compound, space group, system, theory, remark, energy of substitution [eV]
orthorhombic AgCNS, -, "iron dopant on a silver site, substitution level 1/8", PBEsol, -, 0.81
Sc₂Ir₃Rh₃B₄, P2/m, "iron dopant on a rhodium site (site 1 of 3), substitution level 1/6", HSE06, doubtful: it includes the strain energy of another functional's geometry, 1.18
Sc4RuIr3, I4/mmm, "Nb substituting for Sc, 1 in 16", r2SCAN, doubtful, 0.81
La₂Pt₄NiGa₃, C222, "silicon dopant on a gallium site (5-fold site), substitution level 1/9", r2SCAN+SOC, doubtful: it includes the strain energy of another functional's geometry, -0.52
Ru2Co3NiAl6, Pmmm, "Ge substituting for Al (next to 6 Al, 4 Co, 2 Ni and 2 Ru), 1 in 12", PET-OMat-S (machine-learned potential), -, 0.81
HfZrN₂, P6̄m2, "tungsten dopant on a zirconium site, substitution level 1/9", PBEsol, -, 3.31
PdAl, P2₁3, "copper dopant on a palladium site, substitution level 1/16", PBEsol, doubtful, 1.17
Sn₃Ge₂Si₇, P3m1, "gallium dopant on a tin site (site 3 of 3), substitution level 1/9", r2SCAN, doubtful, -0.20
Fe4Co2SnSi, P-4m2, "Mn substituting for Fe (13-fold site), 1 in 16", r2SCAN, -, -0.08
Ir, -, "cobalt on a lattice site, substitution level 1/27", PBEsol, -, 0.14
LaPdP, P63/mmc, "Pt substituting for Pd, 1 in 8", r2SCAN-L, doubtful: it includes the strain energy of another functional's geometry, -0.28
Hf₂Co₁₂Si₇, P6̄, "platinum dopant on a cobalt site (4-fold site), substitution level 1/24", AM05, doubtful: it includes the strain energy of another functional's geometry, -0.09
As2O3, -, "Si substituting for As (site 2 of 2) in a sheet, 1 in 8", r2SCAN+D3(BJ), -, -1.57
NbMoB₂, Amm2, "tantalum dopant on a niobium site, substitution level 1/7", BEEF-vdW, doubtful: it includes the strain energy of another functional's geometry, -0.03
Zn₄S₂SeTe, P4̄m2, "phosphorus dopant on a sulfur site, substitution level 1/8", vdW-DF2, doubtful: it includes the strain energy of another functional's geometry, 1.76
SrLa₂S₂F₄, I4/mmm, "hafnium dopant on a lanthanum site, substitution level 1/10", MACE-MPA-0 (machine-learned potential), -, 3.44